DFT results

compound; space group; functional; E_inv (HSE06, negative for inverted bands) [eV]; HSE06+SOC band gap [eV]; topological energy gap from the HSE06 hybrid functional [eV]
tin monotelluride; Pnma; HSE06 with spin-orbit coupling; 0.95; 0.18; 0.00